Computed values

Compound	Symmetry	Functional	Remark	Formation energy referenced to the Fm-3m phases of Mg2Si and Sr2Si [meV/atom]
SrMgSi	No. 216	PBEsol+D3(BJ)	doubtful: it includes the strain energy of another functional's geometry	-39.67